Calculated properties

* monoclinic NiHfGeSi(010) in P2_1/m, 7.3 Å thin film: DFT (LDA) work function 4.43 eV
* ZrTe5 in Cmcm, sheet, 1 layer: PBE+D3(BJ) work function 4.34 eV
* Bi2LaLi3, (10-10) slab, thickness ≈ 12 Å, In substituted for the outermost Li: RPBE work function 4.06 eV
* orthorhombic CuNiCo(010) in Imm2, 7.2 Å thin film: DFT-PBEsol work function 4.50 eV
* VHfGe, (001) slab, ~7 Å thick, indexed on the ordered crystal's axes, outermost Ge replaced by As: DFT-PBEsol work function 2.90 eV
* CuCa2O2Br2, neutral bromine vacancy in a sheet, 28-atom host supercell: PBE+D4 (remark: doubtful) work function 4.52 eV
* tetragonal InNi2Zr2(100) in P4/mbm, 3.6 Å thin film: DFT-PBE work function 3.64 eV
* trigonal WTiN(11-20) in P3m1, 6.0 Å thin film: DFT-PBE work function 3.55 eV